{"formula": "the reaction PtCl2(CO)2* → PtCl2(CO)* + CO* on Si-terminated PtSi(011) (axes b < a < c) precovered with 5.7 I per nm²", "case": "1.58 nm² cell", "xc": "r²SCAN+rVV10//rev-vdW-DF2", "remark": "the same calculation in rev-vdW-DF2 missed its lab check on clean surfaces' barriers; the surface itself rearranges; the layer rearranges into a higher form than its reference, and a lower one may exist; getting through the layer probably has a higher barrier; only an estimate, as no saddle converged", "energy of the transition state relative to the gas-phase reactant [eV]": 0.82}
{"formula": "diamond-cubic Ge", "sg": "Fd-3m", "case": "interstitial Mn, at the measured lattice, charge +2, spin 5/2, about Td symmetry, nucleus: Ge with 4 Ge at 2.45 to 2.52 Å and 1 Mn at 2.58 Å, 2.58 Å from the atom with the most spin, mean of 4 alike", "xc": "hybrid DFT (HSE06)", "remark": "the isotropic part lacks core polarization", "isotropic ⁷³Ge hyperfine coupling a [MHz]": 0.58, "axial ⁷³Ge hyperfine coupling b (A∥ = a + 2b) [MHz]": 0.49}
{"formula": "pristine Nb(110)", "case": "ordered monolayer of the amine C4H11N (R-NH2 → RNH2*, R = butyl), grafting density 5.21 molecules/nm², 2 per simulation cell", "xc": "rev-vdW-DF2", "remark": "not checked against measurements", "reaction energy per molecule (from the uncoated surface and the gas, negative if favourable) [eV]": -1.08, "reaction energy per area (from the uncoated surface and the gas, negative if favourable) [eV/nm²]": -5.7, "work function of the uncoated surface [eV]": 4.70}
{"formula": "the aqueous cleavage of the Si-N bond of Si(NHSiH3)2F-NHSiH3 (a cluster model of silicon nitride) by water (helped by acetic acid)", "case": "3 further explicit waters, etchant at 1 mol/L, associative path", "xc": "ωB97M-V/SMD//B3LYP-D4", "remark": "this method missed its lab check", "Gibbs energy of the reactant complex relative to the separated reactants (25 °C) [kJ/mol]": 21.6, "Gibbs energy of the first transition state relative to the separated reactants (Si-O forms, 25 °C) [kJ/mol]": 40.5, "Gibbs energy of the first intermediate relative to the separated reactants (adduct, 25 °C) [kJ/mol]": 35.7, "Gibbs energy of the second transition state relative to the separated reactants (H transfer, 25 °C) [kJ/mol]": 40.9, "Gibbs energy of the second intermediate relative to the separated reactants (adduct, 25 °C) [kJ/mol]": 29.7, "Gibbs energy of the third intermediate relative to the separated reactants (adduct, 25 °C) [kJ/mol]": 10.3}
{"formula": "ordered Sc0.125Al0.875N", "sg": "Cm, monoclinic", "case": "Si_i, alloy with ordered site occupancies", "xc": "hybrid DFT (HSE06)", "remark": "a lower state may be missing; the host's gap may be too narrow; this method missed its lab check", "transition level above valence band (+2/0) [eV]": 3.70, "transition level below conduction band (+2/0) [eV]": 1.65}
{"formula": "bare In0.5Ga0.5As(110) slab", "case": "etch step HF(g) → F (on 1 Ga) + H (on 1 As) (HF splitting its H-F bond, starting over Ga and As), 1.46 nm² supercell", "xc": "HSE06-D3(BJ)//r²SCAN+rVV10", "remark": "not checked against measurements; the alloy is an ordered stand-in", "activation barrier (from the adsorbed state) [eV]": 0.40, "transition-state energy (relative to the separated reactants) [eV]": -0.11, "reverse barrier [eV]": 0.47}
{"formula": "ferroelectric orthorhombic hafnia", "case": "(C_O–Si_Hf) defect complex, charge +4, at a 4-fold site of O, C1 symmetry, local vibrational mode: the 4th highest of 5", "xc": "DFT (r2SCAN)", "share of the mode's kinetic energy (on an O 1.75 Å from the defect's Si)": 0.02}
{"formula": "Ni on the Ti site at the (131) twin boundary in C54 TiSi2", "case": "in place of one titanium atom 1.3 Å off the boundary plane, one impurity atom per 0.73 nm², indexed with a < b < c", "xc": "DFT (r2SCAN)", "remark": "not checked against measurements", "segregation energy from a substitutional site in bulk TiSi2 (negative if bound) [eV]": -0.15}
{"formula": "Sc-doped antipolar orthorhombic Pbca ZrO2 with 12.5% Sc on the cation sites and 3.12% charge-compensating O vacancies on the O sites", "case": "in-plane lattice fixed to the polar phase's (111) plane at 0% biaxial strain, most stable orientation of this phase, one Zr28Sc4O62 special quasirandom structure", "xc": "r²SCAN+rVV10", "remark": "not checked against measurements; the polar phase is strongly distorted", "energy relative to the polar Pca21 film [meV per formula unit]": -4.2}
{"formula": "(0001)-oriented wurtzite Al0.67Sc0.33N between short-circuited vanadium-terminated VN(111) electrodes", "case": "single-domain film of 8 cation layers, zigzag-chain ordering of the minority cation, abrupt interfaces, rocksalt VN coherently strained to the film", "xc": "self-consistent HSE06 on r²SCAN+rVV10 geometries", "remark": "not checked against measurements; an electrode reconstructed; a hybrid is unreliable in the metal", "out-of-plane electric field in the film (negative if it opposes the polarization) [MV/cm]": 4.7}
{"formula": "gallium arsenide", "case": "(Be_Ga–V_Ga) defect complex, spin-polarized, total moment 0 μB at charge state 0 and 1 μB at charge state -1, not the lowest-energy structure but a metastable one at charge state -1", "xc": "hybrid DFT (HSE06)", "remark": "the same atoms are lower as another defect; the spin is unsure; may be a broken-symmetry spin state; such values missed their lab check", "effective phonon energy (charge 0, along the 0/-1 configuration coordinate) [meV]": 9, "relaxation energy (charge -1, from the geometry of charge 0) [eV]": 0.24, "Huang Rhys factor (charge -1, from the geometry of charge 0)": 20, "effective phonon energy (charge -1, along the 0/-1 configuration coordinate) [meV]": 12, "emission width at 0 K (electron capture at charge 0) [eV]": 0.10}
{"formula": "Ni3Si", "sg": "Pm-3m", "case": "Mn migration by the vacancy mechanism, on Ni's site, paired with a vacancy of Ni", "xc": "optB86b-vdW on r²SCAN geometries", "remark": "not checked against measurements", "solute-vacancy binding energy (positive if they attract) [eV]": 0.03}
{"formula": "reaction Cu(hfac)(cod)* → Cu(cyclo[CCH2CH2CHCHCH2CH2CH])(hfac)* + H* on Al-terminated θ-CuAl2(001) precovered with 3.8 C2H5 per nm²", "case": "1.83 nm² cell, cod: 1,5-cyclooctadiene, hfac: hexafluoroacetylacetonate", "xc": "rev-vdW-DF2", "remark": "this method missed its lab check on clean surfaces' barriers; the barrier may be too high, as the path starts above the reactants' lowest state; the surface itself rearranges; the layer rearranges into a higher form than its reference, and a lower one may exist", "energy of the transition state relative to the gas-phase reactant [eV]": -0.98}
{"formula": "unsupported (01-11)-oriented slab of 6 cation layers from the P-3m1 hexagonal polymorph of La2O3", "case": "planes indexed in a 3.9 × 3.9 × 6.1 Å lattice, strained by +2% along both in-plane axes, bare surfaces", "xc": "PBEsol on r²SCAN+rVV10 geometries", "remark": "not checked against measurements", "surface energy (mean of both faces, relative to the equally strained crystal) [J/m²]": 0.8, "energy relative to the bulk hexagonal (P-3m1) phase without strain [meV per cation]": 239.1, "energy of the equally strained crystal that it was cut from relative to the bulk hexagonal (P-3m1) phase without strain [meV per cation]": 15.8, "magnitude of the difference between its faces' vacuum levels [eV]": 0.00}
{"formula": "aqueous oxidation of the Si-P bond of SiH2(OH)-PH2 (a cluster model of phosphorus-doped silicon) by ClO⁻", "case": "3 additional explicit water molecules, 1 M etchant, stepwise oxidation", "xc": "r²SCAN-D4/SMD//B3LYP-D4", "remark": "this method missed its lab check", "Gibbs energy of the reactant complex relative to the separated reactants (25 °C) [kJ/mol]": 9.8, "Gibbs energy of the first transition state relative to the separated reactants (Si-O forms, 25 °C) [kJ/mol]": 31.0, "Gibbs energy of the intermediate relative to the separated reactants (adduct, 25 °C) [kJ/mol]": 23.3, "Gibbs energy of the second transition state relative to the separated reactants (P-O forms, Si-P breaks and O-Cl breaks, 25 °C) [kJ/mol]": 16.9, "Gibbs energy of the product complex relative to the separated reactants (25 °C) [kJ/mol]": -383.8}
{"formula": "gallium phosphide", "case": "(Mg_Ga–V_Ga) defect complex, lowest-energy structure taken separately for each charge", "xc": "hybrid DFT (HSE06)", "remark": "the pair may not be bound; not checked against measurements", "change in formation energy at a hydrostatic volume change of -1.5% (charge -4, Fermi level at the valence band top) [meV]": -43, "change in formation energy at a hydrostatic volume change of +1.5% (charge -4, Fermi level at the valence band top) [meV]": 20, "change in formation energy at -2% biaxial strain in the (001) plane in the most favourable orientation (charge -4, Fermi level at the valence band top) [meV]": -454, "change in formation energy at +2% biaxial strain in the (001) plane in the most favourable orientation (charge -4, Fermi level at the valence band top) [meV]": -578, "change in formation energy at -1% strain under uniaxial stress along [110] in the most favourable orientation (charge -4, Fermi level at the valence band top) [meV]": -269, "change in formation energy at +1% strain under uniaxial stress along [110] in the most favourable orientation (charge -4, Fermi level at the valence band top) [meV]": -135}